Calculated properties

Crystal; Space group; measured; Theory; Bulk modulus K [GPa]
B2 VRu; Pm-3m; -; DFT-PBEsol; 277
wurtzite InN; P63mc; bulk modulus 144 GPa (wurtzite, X-ray diffraction); DFT (r2SCAN); 140